Q: What does PET-OMat-S (machine-learned potential) give for CrPdO₄ (space group I4₁md) (remark: without LO-TO splitting)?
A: The maximum zone-center phonon frequency (no LO-TO splitting) is 679 cm^-1.

Task: estimate the rVV10 result for Al₄PtRu₃ (space group R3̄m) (remark: doubtful: it includes the strain energy of another functional's geometry).
Answer: enthalpy of formation -0.78 eV atom⁻¹